Computed values

Be3CdO4 (space group I-42m) (on the lattice of Be3MgO4) was studied in HSE06, where its computed band gap equals 5.17 eV.
La2TiO5 (space group Pnma) (+2% biaxial strain in the (010) plane) was studied in vdW-DF-C09, where its computed smallest direct gap equals 3.534 eV.
Co₉NbTaTi (space group P4mm, no. 99) (+2% biaxial strain in the (001) plane) was studied in GGA-PBE, where its lattice constant a equals 3.687 Å, its lattice constant c equals 10.61 Å, its density equals 9.808 g/cm³, its mean distance to the nearest neighbour equals 2.544 Å, its shortest distance from Co to its first shell of neighbours equals 2.526 Å and its longest distance from Co to its first shell of neighbours equals 2.607 Å.
Se₂Te₆Ti₃W (space group P3m1, no. 156) was studied in GGA-PBE, where its density of states within about 0.4 eV of the Fermi level equals 0.561 states/eV per atom.